Calculated properties

* Na2MnGeS4 in I-4: the RPA on the spins' coupling (on r2SCAN+U's orbitals) (remark: too small to rank the orders) RPA energy difference ΔE = E(AFM) − E(FM) -2 meV per magnetic atom